r²SCAN+rVV10 gives the reaction Sc* + 3 F* + 2 pyridine(g) → Sc vacancy + ScF3(py)2(g) (py = pyridine) at a top Sc atom (originally bonded to 5 F) on ScF3(100), fivefold site (1.62 nm² surface cell) (remark: not checked against measurements; the vacancy's form may be peculiar to r2SCAN+rVV10) an overall energy of reaction per atom etched of 2.69 eV.
r²SCAN+rVV10 predicts that the reaction La* + 3 F* + PMe3(g) → La vacancy + LaF3(PMe3)(g) at a top La atom (originally bonded to 9 F) on LaF3 surface with (0001) orientation (1.33 nm² surface cell) (remark: not checked against measurements) has an overall energy of reaction per atom etched of 5.42 eV.
RPBE//r²SCAN+rVV10 gives the reaction Hf* + 4 F* + HBr(g) → HfF3Br(g) + HF(g) at the added Hf atom (originally bonded to 6 F) on HfF4(100) with one added HfF4 unit (1.52 nm² cell) (remark: r2SCAN+rVV10 missed its lab check on which materials etch) an overall energy of reaction per atom etched of 0.09 eV.
HSE06-D3(BJ)//r²SCAN+rVV10 gives the reaction Ga* + 3 F* + Hacac(g) → Ga vacancy + GaF2(acac)(g) + HF(g) at a top Ga atom (originally bonded to 5 F) on amorphous GaF3 (a-GaF3) (1.39 nm² surface cell) (remark: r2SCAN+rVV10 missed its lab check on which materials etch; one site of one small amorphous model) an overall energy of reaction per atom etched of 1.71 eV.
rev-vdW-DF2//r²SCAN+rVV10 predicts that the reaction Al* + 3 F* + C2H6(g) → Al vacancy + AlF2(C2H5)(g) + HF(g) at a top Al atom (originally bonded to 5 F) on amorphous AlF3 (a-AlF3) (1.39 nm² surface cell) (remark: r2SCAN+rVV10 missed its lab check on which materials etch; one site of one small amorphous model) has an overall energy of reaction per atom etched of 5.44 eV.
RPBE//r²SCAN+rVV10 predicts that the reaction Zr* + 4 F* + 3 SiBr4(g) → Zr vacancy + ZrFBr3(g) + 3 SiFBr3(g) at a top Zr atom (originally bonded to 6 F) on β-ZrF4 (100) surface (1.54 nm² surface cell) (remark: r2SCAN+rVV10 missed its lab check on which materials etch) has an overall energy of reaction per atom etched of -0.02 eV.
rev-vdW-DF2//r²SCAN+rVV10 predicts that the reaction Ni* + 2 HCOOH(g) → Ni vacancy holding 2 H + Ni(HCOO)2(g) at a top Ni atom (originally bonded to 5 O) on bare (100) facet of NiO (1.38 nm² surface cell) (remark: r2SCAN+rVV10 missed its lab check on which materials etch; another spin state is close in energy) has an overall energy of reaction per atom etched of 0.85 eV.
rev-vdW-DF2//r²SCAN+rVV10 gives the reaction Ni* + 2 Cl* + Hacac(g) → NiCl(acac)(g) + HCl(g) at the added Ni atom (originally bonded to 4 Cl) on NiCl2(10-14) with a single NiCl2 unit added (1.44 nm² surface cell) (remark: r2SCAN+rVV10 missed its lab check on which materials etch) an overall energy of reaction per atom etched of 0.91 eV.
RPBE//r²SCAN+rVV10 predicts that the reaction Al* + 3 F* + 2 SiCl4(g) → Al vacancy + AlFCl2(g) + 2 SiFCl3(g) at a top Al atom (originally bonded to 3 O and 3 F) on fluorinated α-Al2O3 (0001) surface with an F coverage of 15.3 nm⁻² (1.37 nm² surface cell) (remark: r2SCAN+rVV10 missed its lab check on which materials etch) has an overall energy of reaction per atom etched of 1.93 eV.
HSE06-D3(BJ)//r²SCAN+rVV10 gives the reaction Hf* + 4 F* + SiCl4(g) → Hf vacancy + HfF3Cl(g) + SiFCl3(g) at a top Hf atom (originally bonded to 5 F and 1 O) on amorphous HfO2 (6.7 F nm⁻²) (1.19 nm² surface cell) (remark: r2SCAN+rVV10 missed its lab check on which materials etch; one patch of a glass that a learned potential made; the surface is metastable, as it has a lower form) an overall energy of reaction per atom etched of 3.67 eV.
RPBE//r²SCAN+rVV10 predicts that the reaction Ti* + 4 F* + 2 SiCl4(g) → Ti vacancy + TiF2Cl2(g) + 2 SiFCl3(g) at a top Ti atom (originally bonded to 4 O and 2 F) on (101) facet of anatase TiO2, fluorinated with 10.3 F per nm² (1.16 nm² surface cell) (remark: r2SCAN+rVV10 missed its lab check on which materials etch) has an overall energy of reaction per atom etched of 0.76 eV.
RPBE//r²SCAN+rVV10 gives the etch reaction MgCl2(s) + C2H6(g) → MgCl(C2H5)(g) + HCl(g) of bulk MgCl2 [R-3m] (remark: only r2SCAN+rVV10 has a lab check's verdict) an overall energy of reaction per atom etched of 3.78 eV.
r²SCAN+rVV10 predicts that the reaction Zn* + 2 F* + SiH4(g) → Zn vacancy + ZnHF(g) + SiH3F(g) at a top Zn atom (originally bonded to 5 F) on ZnF2(110) (1.65 nm² cell) (remark: this method missed its lab check on which materials etch) has an overall energy of reaction per atom etched of 3.12 eV.
RPBE//r²SCAN+rVV10 predicts that the reaction Zr* + 4 F* + SiCl4(g) → Zr vacancy + ZrF3Cl(g) + SiFCl3(g) at a top Zr atom (originally bonded to 6 F) on amorphous ZrF4 (a-ZrF4) (1.39 nm² surface cell) (remark: r2SCAN+rVV10 missed its lab check on which materials etch; one site of one small amorphous model) has an overall energy of reaction per atom etched of 1.11 eV.
HSE06-D3(BJ)//r²SCAN+rVV10 gives the reaction Zn* + 2 Hacac(g) → Zn vacancy holding 2 H + Zn(acac)2(g) at a top Zn atom (originally bonded to 3 O) on pristine wurtzite ZnO(10-10) (1.34 nm² surface cell) (remark: r2SCAN+rVV10 missed its lab check on which materials etch) an overall energy of reaction per atom etched of -0.82 eV.
rev-vdW-DF2//r²SCAN+rVV10 predicts that the etch reaction 1/2 In2O3(s) + 3 Hacac(g) → In(acac)3(g) + 1.5 H2O(g) of bulk In2O3 [Ia-3] (remark: only r2SCAN+rVV10 has a lab check's verdict) has an overall energy of reaction per atom etched of 0.16 eV.
HSE06-D3(BJ)//r²SCAN+rVV10 predicts that the reaction In* + 3 F* + SiBr4(g) → In vacancy + InF2Br(g) + SiFBr3(g) at a top In atom (originally bonded to 6 F) on InF3(01-12) (1.17 nm² cell) (remark: r2SCAN+rVV10 missed its lab check on which materials etch) has an overall energy of reaction per atom etched of 3.48 eV.
ωB97M-V//r²SCAN+rVV10 predicts that the reaction Zr* + 4 F* + 4 Sn(acac)2(g) → Zr vacancy + Zr(acac)4(g) + 4 SnF(acac)(g) at a top Zr atom (originally bonded to already come out onto the surface, 6.4 Å from its site, and has 6 F) on ZrO2(-111) (monoclinic, fluorinated surface, 18.0 F/nm²) (after surface restructuring, in a cell of 1.33 nm²) (remark: r2SCAN+rVV10 missed its lab check on which materials etch; the surface has many rebuilt forms, and lower ones may exist; the surface is metastable, as it has a lower form) has an overall energy of reaction per atom etched of 1.68 eV.
RPBE//r²SCAN+rVV10 predicts that the etch reaction MgF2(s) + 2 HCOOH(g) → Mg(HCOO)2(g) + 2 HF(g) of bulk MgF2 [P42/mnm] (remark: only r2SCAN+rVV10 has a lab check's verdict) has an overall energy of reaction per atom etched of 2.42 eV.
HSE06-D3(BJ)//r²SCAN+rVV10 gives the reaction Li* + F* + Al(CH3)3(g) → Li vacancy + Li(CH3)(g) + AlF(CH3)2(g) at a top Li atom (originally bonded to 5 F) on LiF surface with (100) orientation (1.18 nm² surface cell) (remark: r2SCAN+rVV10 missed its lab check on which materials etch) an overall energy of reaction per atom etched of 4.75 eV.